Simulation summary

the gas-phase dissociative electron attachment e⁻ + ZnMe2(NHMe2) → ZnMe(NHMe2)⁻ (as loosely held pieces) + CH3; r2SCAN-D4//ωB97X-D3(BJ) (remark: not checked against measurements); 0 K thermochemical threshold energy: 2.35 eV
gas-phase reaction of Pd(O2CH) with a free electron to produce Pd and the O2CH⁻ anion; r2SCAN-D4//ωB97X-D3(BJ) (remark: not checked against measurements); 0 K thermochemical threshold energy: -0.07 eV
gas-phase ion-pair formation e⁻ + InCl3(PMe3) → InCl3⁻ + PMe3⁺ + e⁻; ωB97M-V//ωB97X-D3(BJ) (remark: not checked against measurements); 0 K thermochemical threshold energy: 6.85 eV
the gas-phase dissociative electron attachment e⁻ + SiMe2(NCO) → SiMe(NCO) + CH3⁻; r2SCAN-D4//ωB97X-D3(BJ) (remark: not checked against measurements); 0 K thermochemical threshold energy: 2.65 eV
the gas-phase dissociative ionization e⁻ + Mo(CO)(PMe3) → Mo(CO) + PMe3⁺ + 2 e⁻; B2GP-PLYP-D3(BJ)//ωB97X-D3(BJ) (remark: not checked against measurements; spin-contaminated); 0 K thermochemical threshold energy: 9.73 eV
gas-phase dissociative electron attachment e⁻ + SiCl(OMe)3 → Si(OMe)3⁻ + Cl; B2GP-PLYP-D3(BJ)//ωB97X-D3(BJ) (remark: not checked against measurements); 0 K thermochemical threshold energy: 3.81 eV
F-loss channel forming CF2NO⁻ in DEA to gaseous CF3NO, parent molecule: trifluoronitrosomethane; ωB97M-V//ωB97X-D3(BJ) (remark: not checked against measurements); 0 K thermochemical threshold energy: 2.26 eV
W(CO)4⁻ formation from gaseous W(CO)4(OH2) by electron-induced dipolar dissociation with loss of H2O⁺; PBE0-D3(BJ)//ωB97X-D3(BJ) (remark: not checked against measurements); 0 K thermochemical threshold energy: 11.51 eV